Simulation summary

Within rev-vdW-DF2, the band of the O-H stretch of hydrogen-bonded OH bonded to Si (the lower in wavenumber of 2 such; one mode per cell) at the reacting site after the step O-H* + SiMe3(NMe2) → O-SiMe3* + HNMe2 on α-quartz SiO<sub>2</sub>(0001) covered with geminal silanols at a density of 9.7 nm⁻² (A<sub>cell</sub> = 1.4 nm²) (remark: the product may have lower forms) is found to have an avg. bond length (stretching bonds) of 0.998 Å.

nitrogen on the oxygen site near the interface of a-HfO<sub>2</sub> on a-In<sub>3</sub>GaZn<sub>2</sub>O<sub>8</sub> (d = 2.6 Å from interface 1 into a-In<sub>3</sub>GaZn<sub>2</sub>O<sub>8</sub>, first shell 3 In / 1 Zn) was studied in HSE06 (remark: one site in one model; shallow levels aren't counted; includes a wider rearrangement of the stack; a more oxidized form may be more stable; its depth differs with its charge), where its q(E<sub>F</sub> = E<sub>VBM</sub>), a-In<sub>3</sub>GaZn<sub>2</sub>O<sub>8</sub> equals 5 e and its stable defect charge for the Fermi level at the bottom of the conduction band of amorphous In<sub>3</sub>GaZn<sub>2</sub>O<sub>8</sub> equals -1 e.